## SiO2(101) (α-cristobalite, 4.9 single silanols/nm²), reaction O-AlMeCl* + N2H4 → O-AlCl(NHNH2)* + CH4 (co-reactant's ligand exchange; following O-H* + AlMe2Cl → O-AlMeCl* + CH4; the grafted Al is bonded to one O and one OH of the surface), calculated in a cell of 1.63 square nanometers
transition-state theory on HSE06-D3(BJ)//r²SCAN+rVV10 results
remark: r2SCAN+rVV10 missed its lab check on barriers; a lower path may exist
log10 of the pseudo-first-order rate constant (s⁻¹) for reaction of a free site with the gas at 1 Torr and 300 °C: 0.3
log10 of the pseudo-first-order rate constant (s⁻¹) for reaction of a free site with the gas at 1 Torr and 400 °C: 0.4
log_10 k(100 °C) for barrier crossing by the adsorbed reactant (k in s⁻¹): -5.5
log_10 k(200 °C) for barrier crossing by the adsorbed reactant (k in s⁻¹): -1.9
log_10 k(300 °C) for barrier crossing by the adsorbed reactant (k in s⁻¹): 0.5
log_10 k(400 °C) for barrier crossing by the adsorbed reactant (k in s⁻¹): 2.1

## H-terminated Ge(001)-(2×1), reaction Si3H8(g) + H* → Si2H5* + SiH4(g) (exchange with a surface group; the molecule's Si atom gives one of its own H atoms to the leaving group, and takes the surface's) at a surface Ge atom, cell cross-section 2.56 nm² parallel to the surface
transition-state theory on ωB97M-V//r²SCAN+rVV10 with a CCSD(T) cluster correction results
remark: not checked against measurements
log10 of the gas-surface reaction rate in s⁻¹ per free site at a reactant gas pressure of 1 Torr and 300 °C: -11.3
log10 of the gas-surface reaction rate in s⁻¹ per free site at a reactant gas pressure of 1 Torr and 400 °C: -9.4
log10 of the gas-surface reaction rate in s⁻¹ per free site at a reactant gas pressure of 1 Torr and 500 °C: -7.9
base-10 logarithm of the rate constant (s⁻¹) at 300 °C, with the adsorbed state as the initial state: -4.3
base-10 logarithm of the rate constant (s⁻¹) at 400 °C, with the adsorbed state as the initial state: -1.7
base-10 logarithm of the rate constant (s⁻¹) at 500 °C, with the adsorbed state as the initial state: 0.2